Q: What does r2SCAN give for a nanosheet of ScBiSb2Te6 (remark: doubtful)?
A: The E_vac − E_CBM is 4.51 eV.

Q: What does MACE-MPA-0+D3(BJ) (machine-learned potential) give for InGaAlAs3 in P3m1?
A: The formation energy from the elements is -0.28 eV per atom.

Task: estimate the MACE-MPA-0 (machine-learned potential) result for Li2ZnSi2O6 in P2.
Answer: V/N 13.0 Å3/atom

Task: estimate the LDA result for the (010) surface of TiSnO4 in Cmmm (13.3 Å film).
Answer: ionisation energy 7.62 eV